- PtPd₂Ni [C2/m]: r2SCAN meta-GGA width of the hyperbolic frequency range 0.00 eV, mean ε2 over 800–2500 nm (interband only, no Drude term) 63
- Na₂FeCO₇S [P2₁/m]: r2SCAN+U shifted to the HSE06 gap n_∞ 1.57, ion-clamped dielectric constant 2.47, refractive index at 589 nm 1.59, birefringence in the long-wavelength limit 0.089, birefringence value (Δn) at λ = 589 nm 0.096, Abbe value 54
- VTiCl₆ [P3̄1m]: r2SCAN+U+rVV10 ΔE to next VB (same spin) 0.00 eV
- Nb3MoGa [Imma]: r2SCAN meta-GGA EFG V_zz (Mo) 0.58 ×10²¹ V/m², η_Q(Mo) 0.11, magnitude of C_Q(Mo) 0.306 MHz, highest Mo NQR frequency 0.092 MHz